DFT results

Within PBEsol, orthorhombic TiTaGeSi3 (space group C222, #21) is found to have a density of states within about 0.4 eV of the Fermi level of 0.287 states/eV per atom.
tetragonal iron (space group I4/mmm, #139) (uniaxial strain ∥ [100]: +1.6%, transverse dimensions constant) was studied in PBE, where its density of states within about 0.4 eV of the Fermi level equals 1.331 states/eV per atom, its largest spin moment on one atom equals 1.605 μB, its energy relative to the unstrained cell equals 4.347 meV/atom and its uniaxial stress, positive in tension equals 8.091 GPa. As measured, unstrained Fe (γ (fcc)) has an ordered moment of 0.7 μB (for Fe, precipitates in fcc copper, 1.5-4.6 K, neutron diffraction).